Calculated properties

When the (001) surface of ScPtAl (Pnma) (7.5 Å film) is calculated with HSE12s+SOC, the WF is 3.61 eV. We ran PBEsol on the neutral O vacancy (V_O) (6-fold site) in Ba2Sc2O5 (No. 46) (36 atoms/cell) (remark: doubtful: the moment doesn't fit the electron count, so bands are partly filled on this k-mesh) and found that its net μ_spin per cell is 1.889 Bohr magnetons and its largest local spin magnetic moment μ_spin is 0.034 Bohr magnetons. We ran SevenNet-0 (machine-learned potential) on the CuCd2GaS4(010) surface (No. 8) (film thickness 3.9 Å) and found that its surface energy γ is 0.21 J/m². When the (010) surface of ScTeSe (Cmcm) (14.5 Å film) is calculated with SOGGA, the WF is 6.02 eV. We ran HSE06+D3(BJ) on a neutral Se vacancy (site 1 of 4) in Hf3TaS4Se4 (Cm) (24-atom cell) and found that its electronic density of states near the Fermi level (within about 0.4 eV) is 0.264 states/eV per atom. We ran PBEsol on Ir3Cu2 (R-3m) and found that its electronic density of states near the Fermi level (within about 0.2 eV) is 0.931 states/eV per atom, its Hill shear modulus is 131.1 GPa, its E_Hill is 341.4 GPa, its C11 is 540.3 GPa, its C12 is 200.2 GPa and its C13 is 166.5 GPa. When the Na3H2I(100) surface (No. 71) (film thickness 8.6 Å) is calculated with HSE06, the vertical distance between the film's topmost and bottommost nuclei is 6.689 Å and the minimum interatomic distance is 2.231 Å. We ran HSE06 on Zn-site Cu (Cu_Zn) (6-fold site) in SrZn5 (No. 191) (on 1 of 30 sublattice sites) and found that its electronic density of states near the Fermi level (within about 0.4 eV) is 0.351 states/eV per atom. When the neutral I vacancy (V_I) (next to 1 Mn and 2 Pb) in PbMn2I6 (No. 12) (36 atoms/cell) is calculated with BEEF-vdW, the net μ_spin per cell is 39 Bohr magnetons and the largest local spin magnetic moment μ_spin is 4.401 Bohr magnetons. When the neutral Sb self-interstitial (Sb_i) in Sc4C2SbP (No. 187) (vs. pure elements, 32 atoms/cell) is calculated with r²SCAN, the defect formation enthalpy ΔHf is 1.73 eV. When the (010) surface of Ta2Nb3Ru (Cmmm) (6.8 Å film) is calculated with PBEsol, the WF is 4.57 eV. When Al-site Ga (Ga_Al) in Y3AlN (No. 221) (on 1 of 7 sublattice sites) is calculated with r²SCAN, the electronic density of states near the Fermi level (within about 0.4 eV) is 0.380 states/eV per atom. We ran r²SCAN on Ba6Al3GaGe2Si2 (No. 1) and found that its atomic volume is 31.6 Å³/atom. When O-site H (H_O) (site 2 of 3) in θ-Al2O3 (No. 12) (on 1 of 36 sublattice sites) is calculated with PBEsol, the calculated largest gap near EF is 4.574 eV and the calculated E_gap (HOMO-LUMO) is 0.000 eV. Experimentally, undoped Al2O3 (θ, C2/m) has a band gap of 7.4 eV. We ran HSE06 on a neutral Se vacancy (site 2 of 6) in a sheet of SnPt3S2Se6 (36-atom cell) (remark: doubtful) and found that its calculated largest gap near EF is 0.935 eV and its calculated E_gap (HOMO-LUMO) is 0.935 eV. When Ga-site Pt (Pt_Ga) in wurtzite GaAs (No. 186) (6.25% Pt-doped) is calculated with rev-vdW-DF2, the calculated E_gap (HOMO-LUMO) is 0.000 eV. We ran AM05 on CuFeCoSn2 (No. 51) (remark: doubtful: it includes the strain energy of another functional's geometry) and found that its ΔEf is -0.08 eV atom⁻¹. When B-site C (C_B) in primitive tetragonal YRh4B4 (on 1 of 16 sublattice sites) is calculated with N12, the electronic density of states near the Fermi level (within about 0.4 eV) is 0.407 states/eV per atom. When a neutral Sc antisite on the Ag site (Sc_Ag) in ScZrIrAg (No. 216) (32 atoms/cell) is calculated with mBEEF, the electronic density of states near the Fermi level (within about 0.4 eV) is 0.788 states/eV per atom. When the neutral O vacancy (V_O) (site 1 of 6) in WTi3O8 (No. 25) (vs. pure elements, 24 atoms/cell) is calculated with PBEsol, the defect formation enthalpy ΔHf is 3.50 eV. When the ZnInGa(001) surface (No. 12) (film thickness 17.9 Å) is calculated with PBEsol, the WF is 4.12 eV. We ran r2SCAN+D4 on RbO8 (No. 123) and found that its electronic density of states near the Fermi level (within about 0.4 eV) is 0.402 states/eV per atom. We ran r2SCAN+SOC on the Pt2CuZn(11-20) surface (No. 166) (film thickness 5.5 Å) and found that its calculated E_gap is 0.00 eV. When Hf11ZrFe2Ni2 (No. 38) is calculated with r²SCAN (remark: doubtful: it includes the strain energy of another functional's geometry), the ΔEf is -0.06 eV atom⁻¹. We ran HSEsol on a film, in (100) orientation, of CaZn2GaAl (thickness ≈ 10 Å, indexed as {100} in the underlying tetragonal cell) and found that its electronic density of states near the Fermi level (within about 0.2 eV) is 0.330 states/eV per atom. When Ge-site Ni (Ni_Ge) in full-Heusler MnCo2Ge (on 1 of 8 sublattice sites) is calculated with MACE-MPA-0 (machine-learned potential), the substitution energy is 1.52 eV. When NbZrTi2As2 (No. 63) is calculated with HSE06, the atomic volume is 16.7 Å³/atom. When Ba2Pb (No. 62) is calculated with r2SCAN+rVV10, the calculated E_gap is 0.25 eV. We ran HSE06 on the (100) surface of BiAlO3 (Pnma) (5.4 Å film) and found that its electron affinity is 1.73 eV. We ran PBEsol on AgInSe2 (No. 166) and found that its lattice parameter a is 3.940 Å and its lattice constant c is 19.33 Å. When it is measured, a = 3.947, c = 19.884 Å (α-NaFeO2 type, 300 K, high-pressure phase, metastable at 1 bar). We ran r²SCAN on the B2 OsAl(110) surface (film thickness 10.6 Å) and found that its WF is 4.94 eV. We ran r²SCAN on a neutral La vacancy in La2Ir4GeSi3 (P-4m2) (30-atom cell) and found that its electronic density of states near the Fermi level (within about 0.4 eV) is 0.486 states/eV per atom.